monoclinic AgPdO2 [P2/m] by r²SCAN => energy of formation -0.44 eV per atom
orthorhombic CaPdGa2 [Cmcm] by r2SCAN+rVV10 => energy of formation -0.70 eV per atom
triclinic Gd3CuO6 [P-1] by r²SCAN => energy of formation -2.97 eV per atom
monoclinic Cs3BP2 [C2/c] by r²SCAN => energy of formation -0.58 eV per atom
rhombohedral Sr6Rh5O15 [R32] by r²SCAN => energy of formation -2.00 eV per atom
orthorhombic Mn5Al [Cmmm], nonmagnetic calculation by r²SCAN => energy of formation 0.33 eV per atom
trigonal Ta3TeI4Br3 [P3m1], nonmagnetic calculation by HSE06+D3 => energy of formation -0.67 eV per atom
triclinic PtC2O4N3H8Cl2 [P-1] by r2SCAN+rVV10 => energy of formation -0.33 eV per atom
NaCl-type titanium monoboride by r²SCAN => energy of formation -0.37 eV per atom [measured: TiB (Pnma): formation enthalpy -160 kJ/mol (298 K)]
monoclinic FeRhSb6 [C2/m] by r2SCAN+rVV10 => energy of formation -0.20 eV per atom
monoclinic Ca3Ga2P4 [C2/c] by r2SCAN+rVV10 => energy of formation -1.05 eV per atom
tetragonal UNiRu2 [P4/mmm] by r²SCAN => energy of formation -0.35 eV per atom
In6MoO12 [R-3] by r²SCAN => energy of formation -1.88 eV per atom
Zr2Rh5Al [Pbam] by r²SCAN => energy of formation -0.96 eV per atom
orthorhombic Hg2ZnSe2S [Cmc21] by r2SCAN+rVV10 => energy of formation -0.44 eV per atom
rhombohedral ordered GeTe0.25Se0.75 [R3m] by r2SCAN+rVV10 => energy of formation -0.13 eV per atom
cubic Hf3InC [Pm-3m] by r²SCAN => energy of formation -0.55 eV per atom
monoclinic Dy2HfO5 [C2/c] by r²SCAN => energy of formation -3.83 eV per atom
orthorhombic ordered Ga0.5Al0.5O [Ima2] by r²SCAN => energy of formation -2.21 eV per atom
orthorhombic Li2Sn [Cmcm] by r²SCAN => energy of formation -0.41 eV per atom
Ca2Pd6Sb [R-3m] by r²SCAN => energy of formation -0.68 eV per atom
orthorhombic strontium tetraborate (SrB4O7) [Pmn21] by r²SCAN => energy of formation -2.82 eV per atom [measured: formation enthalpy -3332.6 kJ/mol (orthorhombic, 298 K)]
Cr3B4 [Immm] by r²SCAN => energy of formation -0.38 eV per atom [measured: formation enthalpy -281.2 kJ/mol (orthorhombic, 298 K)]
LiNbO3-type ZnTiO3 [R3c] by HSEsol => energy of formation -2.59 eV per atom [measured: ZnTiO3 (R-3): formation enthalpy -309.1 kcal/mol (298 K)]